Simulation summary

Formula	Case	Functional	Remark	Result
amorphous In-Ga-Zn oxide (In:Ga:Zn = 1:3:2)	O atom (of a hydroxyl; neighbours Zn at 1.95 Å (which has 5 O), In at 2.10 Å (6 O); H at 0.983 Å; 0.98 Å from the defect) at interstitial H (charge +1; as a hydroxyl; nearest metals Zn at 2.3 Å, In at 2.6 Å, Ga at 2.8 Å, Zn at 2.9 Å and Ga at 2.9 Å)	HSE06 ΔSCF on r2SCAN geometries	a learned potential made the glass; includes a lasting rearrangement of the glass; without the cell's charged background, about 0.2 eV higher per unit of positive charge	XPS chemical shift ΔEb of the O 1s level relative to its mean in the defect-free film 0.58 eV
clean Co(0001)	O atom (bonded to 3 Co of the surface; one of 2 alike) of the adsorbed product of the step O2 → O* + O* (O2 dissociates at its O-O bond), 1.19 nm⁻² coverage	PBEsol ΔSCF on r2SCAN+rVV10 geometries	not checked against measurements; the product may have lower forms	O 1s BE shift from O with 2 bonded H neighbors in H₂O vapor (WF of the adsorbate-free surface added) -5.17 eV
bilayer of a-Al₂O₃ on top of a-InGaZnO₄	O atom (bonded to 3 Al at 1.75 to 1.84 Å; 3.0 Å from the defect's centre; 2.8 Å into the amorphous Al2O3 from the interface) at an O vacancy with 2 N in place of 2 O beside it (charge +6; 0.1 Å into the amorphous Al2O3 from the interface) in a stack	r2SCAN ΔSCF on HSE06 geometries	atoms' shifts narrowly missed their lab check; one small model of the interface; includes a wider rearrangement of the stack; an unsure alignment; atoms move off their sites	XPS binding-energy shift of O 1s from the same atom's defect-free value 2.26 eV
indium zinc oxide (amorphous, 2 In per 1 Zn)	O atom (neighbours In at 2.08 Å (which has 4 O), In at 2.22 Å (6 O), In at 2.25 Å (6 O), In at 2.31 Å (5 O)), melt-quench model no. 8, without defects	HSE06 ΔSCF on r2SCAN geometries	not checked against measurements; a learned potential made the glass	XPS chemical shift ΔEb of the O 1s level relative to its mean in the defect-free film 0.19 eV
gallium zinc oxide (amorphous, 1 Ga per 1 Zn)	O atom (neighbours Ga at 1.83 Å (which has 4 O), Zn at 1.94 Å (4 O), Zn at 2.01 Å (5 O); 1.5 Å from the defect) at an O vacancy (charge +2; the missing O was bonded to 4 Zn; nearest metals Zn at 1.8 Å, Zn at 2.1 Å, Zn at 2.4 Å, Zn at 2.5 Å and Ga at 3.0 Å)	HSE06 ΔSCF on r2SCAN geometries	not checked against measurements; a learned potential made the glass; without the cell's charged background, about 0.2 eV higher per unit of positive charge	XPS chemical shift ΔEb of the O 1s level relative to its mean in the defect-free film -0.15 eV
bare (010) face of beta-Ga₂O₃	O atom (in CHO2; bonded to C, and to Ga of the surface; one of 2 alike) of reacted HCOOH (split into CHO2 (on Ga) and H (on O)), 0.73 nm⁻² coverage	HSE06 ΔSCF on r2SCAN+rVV10 geometries	not checked against measurements; the surface is metastable, as it has a lower form; other products may be lower	O 1s BE shift (reference: O attached to C in HCOOH vapor) 0.01 eV
amorphous HfO2 on amorphous In3GaZn2O8	O atom (bonded to 2 Zn at 1.97 to 2.04 Å, 1 Hf at 2.09 Å and 1 In at 2.17 Å; 2.1 Å from the defect's centre; 1.2 Å into the amorphous In3GaZn2O8 from the interface) at an O vacancy with added NH (charge +6; 0.7 Å into the amorphous In3GaZn2O8 from the interface) in a stack	r2SCAN ΔSCF on HSE06 geometries	atoms' shifts narrowly missed their lab check; one small model of the interface; includes a wider rearrangement of the stack; atoms move off their sites; the passivant doesn't stay bonded at the defect; a lower structure may be missing	O 1s core-level shift with respect to the mean binding energy in the interior of a-In₃GaZn₂O₈ without the defect 0.39 eV
amorphous indium gallium zinc oxide with an atomic ratio of In:Ga:Zn = 3:2:1	O atom (neighbours Ga at 1.88 Å (which has 4 O), Ga at 1.95 Å (3 O), Zn at 2.01 Å (5 O), In at 2.32 Å (5 O); 2.52 Å from the defect) at an O vacancy (charge 0; the missing O was bonded to 2 In, 1 Ga and 1 Zn; nearest metals Zn at 1.5 Å, Ga at 1.7 Å, In at 2.2 Å, In at 2.7 Å and In at 3.2 Å)	LAK ΔSCF on r2SCAN geometries	not checked against measurements; a learned potential made the glass	XPS chemical shift ΔEb of the O 1s level relative to its mean in the defect-free film 0.13 eV
amorphous HfO2 with 6.7 OH per nm²	O atom (in a molecule with no bond to the surface; bonded to H and S; donating an H bond to O) of intact adsorbed MeSO3H, coverage 0.84 per nm²	r2SCAN ΔSCF on r2SCAN+rVV10 geometries	not checked against measurements; one small patch, and a learned potential made the glass; at best metastable, as a reacted form is lower	core-level O 1s binding-energy shift (relative to O bonded to H and S in gaseous MeSO3H) -2.60 eV; initial-state part of the O 1s shift (relative to O bonded to H and S in gaseous MeSO3H) -0.84 eV; final-state (screening) part of the O 1s shift (relative to O bonded to H and S in gaseous MeSO3H) -1.76 eV
bilayer of a-ZrO₂ on top of a-Al₂O₃	O atom (bonded to 3 Al at 1.73 to 1.82 Å; 4.3 Å from the defect's centre; 3.0 Å into the amorphous Al2O3 from the interface) at an O vacancy (charge +1; spin moment 1 μB; 0.5 Å into the amorphous Al2O3 from the interface) in a stack	HSE06 ΔSCF	atoms' shifts narrowly missed their lab check; one small model of the interface; the mean of any spin-split line; includes this model's interface dipole	O 1s core-level shift with respect to the mean binding energy in the interior of a-ZrO₂ without the defect 0.57 eV
amorphous indium gallium zinc oxide with an atomic ratio of In:Ga:Zn = 10:1:1	O atom (neighbours Ga at 1.82 Å (which has 4 O), In at 2.08 Å (4 O), In at 2.17 Å (5 O); 2.42 Å from the defect) at an O vacancy (charge +2; the missing O was bonded to 3 In and 1 Ga; nearest metals Ga at 2.2 Å, In at 2.3 Å, In at 2.8 Å and Ga at 3.9 Å)	r2SCAN ΔSCF	not checked against measurements; a learned potential made the glass; includes a lasting rearrangement of the glass; without the cell's charged background, about 0.2 eV higher per unit of positive charge	XPS chemical shift ΔEb of the O 1s level relative to its mean in the defect-free film 0.62 eV
(101) surface of α-cristobalite SiO₂ with a single-silanol density of 4.9 nm⁻²	O atom (in C4H13N2O3Si; bonded to 2 O) of the adsorbed product of the step O-SiH(NMe2)2* + O3 → O-SiH(NMe2)(NMeCH2-OOOH)* (earlier: SiH(NMe2)3 binds at O-H and loses NMe2 as HNMe2), 0.61 nm⁻² coverage	PBEsol ΔSCF on r2SCAN+rVV10 geometries	not checked against measurements; the product may have lower forms; less sure, as electrons probably drifted into a level that the hole pulls down	ΔEB(O 1s) vs. gaseous O₃ (O bonded to 2 O) -6.76 eV